DFT results

1. black P [Cmce], +3% shear strain between [100] and [001]: DFT-LDA N(E) within ~0.2 eV of E_F 0.054 states/eV per atom, strain energy per atom 4.030 meV per atom, σ_shear 2.411 GPa